Simulation summary

With PET-OMat-S (machine-learned potential), we obtain for SnMoW2C4 [P3m1] a frequency of the lowest Γ-point optical mode (negative values denote imaginary frequencies) of 30.10 cm^-1.
Calculations on CaO2 [Cmcm] with PBEsol yield a frequency of the lowest Γ-point optical mode (negative values denote imaginary frequencies) of 27.78 cm^-1.
With PET-OMAD-S (machine-learned potential), we obtain for half-Heusler SnPtZr (ε_[001] = -1.5%, uniaxial) a frequency of the lowest Γ-point optical mode (negative values denote imaginary frequencies) of 166.0 cm^-1.
With PBEsol, we obtain for Zn2CdCaTe4 [P-4m2] a frequency of the lowest Γ-point optical mode (negative values denote imaginary frequencies) of 21.43 cm^-1.
With r2SCAN, we obtain for GaAl2BP4 [P3m1] a frequency of the lowest Γ-point optical mode (negative values denote imaginary frequencies) of 79.27 cm^-1, a lattice thermal conductivity at 300 K, averaged over x, y and z of 18.45 W/m-K, a 300 K lattice thermal conductivity (LTC) transverse to the c axis of 19.60 W/m-K, a c-axis component of the lattice thermal conductivity tensor at 300 K of 16.15 W/m-K and a directionally averaged lattice thermal conductivity at 300 K without isotope scattering of 18.70 W/m-K.
Calculations on Cd5SSe3Te [R3m] (+2.4% uniaxial strain along [11-20]) with PET-MAD-S 1.6 (machine-learned potential) yield a frequency of the lowest Γ-point optical mode (negative values denote imaginary frequencies) of 22.59 cm^-1.
Calculations on ilmenite-type SnCaO3 (ε_[11-20] = -1%, uniaxial) with rigid-ion Morse (force field) yield a frequency of the lowest Γ-point optical mode (negative values denote imaginary frequencies) of 175.8 cm^-1.
With HSE06, we obtain for L21 AlFeCo2 (ε_[001] = -3.6%, uniaxial) a frequency of the lowest Γ-point optical mode (negative values denote imaginary frequencies) of 237.5 cm^-1.
With PBEsol, we obtain for Mn4NiCo3 [Im-3m] a frequency of the lowest Γ-point optical mode (negative values denote imaginary frequencies) of 164.2 cm^-1.
Calculations on AlPtNiZn [I-4m2] with PBEsol yield a frequency of the lowest Γ-point optical mode (negative values denote imaginary frequencies) of 99.80 cm^-1, a phonon-induced electrical resistivity parallel to the basal plane at 300 K of 6.733 μΩ cm, a c-axis ρe-ph at 300 K of 3.405 μΩ cm, an EPC constant λ of 0.204 and a conduction-electron mean free path at 300 K of 25.02 nm.
With LDA, we obtain for CdI2-type SnSe2 (ε_[11-20] = +1.5%, uniaxial) a frequency of the lowest Γ-point optical mode (negative values denote imaginary frequencies) of 130.0 cm^-1.
With r2SCAN, we obtain for WC-type TaN ((10-10) in-plane biaxial strain of -1.5%) a frequency of the lowest Γ-point optical mode (negative values denote imaginary frequencies) of 541.2 cm^-1.
With PBEsol, we obtain for OsSrCs2O6 [Fm-3m] a frequency of the lowest Γ-point optical mode (negative values denote imaginary frequencies) of 82.06 cm^-1.
Calculations on Rb2Zn2OSe2 [C2/m] (-2% uniaxial strain along [100]) with PBEsol yield a frequency of the lowest Γ-point optical mode (negative values denote imaginary frequencies) of 68.55 cm^-1, a mean clamped-ion dielectric constant of 4.918 and an isotropically averaged refractive index n(λ → ∞) of 2.218.
Calculations on Ba2HgO2Br2 [C2/m] (-1.2% uniaxial strain along [001]) with r2SCAN+D4 yield a frequency of the lowest Γ-point optical mode (negative values denote imaginary frequencies) of 65.65 cm^-1, a mean clamped-ion dielectric constant of 3.665 and an isotropically averaged refractive index n(λ → ∞) of 1.914.
With EAM (force field), we obtain for Al4Cu [R-3m] a frequency of the lowest Γ-point optical mode (negative values denote imaginary frequencies) of 72.28 cm^-1.
With PBEsol, we obtain for Al3AgTi2 [Cmmm] (biaxially strained by +1.5% in the (010) plane, cell otherwise fixed) a frequency of the lowest Γ-point optical mode (negative values denote imaginary frequencies) of 109.4 cm^-1.
Calculations on Pb2IrRhN2 [Pmmm] with r2SCAN yield a frequency of the lowest Γ-point optical mode (negative values denote imaginary frequencies) of -36.09 cm^-1.
Calculations on Al2InScN4 [R3m] with PET-OMat-S (machine-learned potential) yield a frequency of the lowest Γ-point optical mode (negative values denote imaginary frequencies) of 115.1 cm^-1.
Calculations on Mo2MgO4 [Fd-3m] with PBEsol yield a frequency of the lowest Γ-point optical mode (negative values denote imaginary frequencies) of -487.8 cm^-1.
With PBEsol, we obtain for SnCuYSe2S [Cc] a frequency of the lowest Γ-point optical mode (negative values denote imaginary frequencies) of 35.00 cm^-1.
With r2SCAN, we obtain for Ru2CaGeAs [I4mm] ((100) in-plane biaxial strain of +1%) a frequency of the lowest Γ-point optical mode (negative values denote imaginary frequencies) of 140.6 cm^-1.
Calculations on Zn3Cu2 [R-3m] with PET-MAD-S 1.6 (machine-learned potential) yield a frequency of the lowest Γ-point optical mode (negative values denote imaginary frequencies) of 99.29 cm^-1.
Calculations on ScCd3AlO6 [R3m] (at 12 GPa) with r2SCAN yield a frequency of the lowest Γ-point optical mode (negative values denote imaginary frequencies) of -36.15 cm^-1.